First-principles data

## As4 Bi2 Ga3 In3 (space group P3m1, no. 156)
r2SCAN results
mass density: 6.139 g/cm³
nearest-neighbor distance averaged over all atoms: 2.590 Å
unit-cell parameter a: 4.313 Å
c-axis lattice parameter: 21.35 Å
avg. NN distance at the Bi site (4 neighbors): 2.767 Å

## Br1 Se2 (space group C2/m, no. 12)
r2SCAN+D3(BJ) results
mass density: 4.706 g/cm³
nearest-neighbor distance averaged over all atoms: 2.562 Å
unit-cell parameter a: 13.17 Å
unit-cell parameter b: 3.649 Å
c-axis lattice parameter: 7.652 Å
angle β between the conventional lattice vectors a and c: 114.1 degrees

## N1 O2 Sc1 Ti1 (space group I212121, no. 24)
HSE06 results
mass density: 4.327 g/cm³
nearest-neighbor distance averaged over all atoms: 1.986 Å
unit-cell parameter a: 5.189 Å
unit-cell parameter b: 5.406 Å
c-axis lattice parameter: 7.596 Å
avg. NN distance at the Sc site (5 neighbors): 2.149 Å

## Lu1 Rb2 S4 Sc1 (space group P-3m1, no. 164)
r2SCAN results
mass density: 4.274 g/cm³
nearest-neighbor distance averaged over all atoms: 2.822 Å
unit-cell parameter a: 3.911 Å
c-axis lattice parameter: 15.22 Å
avg. NN distance at the Lu site (6 neighbors): 2.694 Å

## Al4SbN3 (space group Cm)
r2SCAN results
mass density: 3.795 g/cm³
nearest-neighbor distance averaged over all atoms: 1.969 Å
unit-cell parameter a: 11.63 Å
unit-cell parameter b: 3.210 Å
c-axis lattice parameter: 6.472 Å
angle β between the conventional lattice vectors a and c: 100.4 degrees

## Ag1 Ba1 Ca1 Zn1 (space group Amm2, no. 38)
r2SCAN results
mass density: 4.601 g/cm³
nearest-neighbor distance averaged over all atoms: 2.987 Å
unit-cell parameter a: 4.672 Å
unit-cell parameter b: 4.495 Å
c-axis lattice parameter: 12.05 Å
avg. NN distance at the Zn site (9 neighbors): 3.230 Å

## dimanganese phosphide (space group P4/nmm, no. 129)
r2SCAN results
remark: not the ground state
mass density: 6.315 g/cm³
nearest-neighbor distance averaged over all atoms: 2.337 Å
unit-cell parameter a: 3.484 Å
c-axis lattice parameter: 6.101 Å
avg. NN distance at the P site (9 neighbors): 2.430 Å
experimental value: Mn2P (Fe2P type, P-62m): density 6.32 g/cm³

## BeZn2CdS4 (space group P-42m)
r2SCAN results
mass density: 4.056 g/cm³
nearest-neighbor distance averaged over all atoms: 2.246 Å
unit-cell parameter a: 5.414 Å
c-axis lattice parameter: 5.314 Å
avg. NN distance at the S site (4 neighbors): 2.336 Å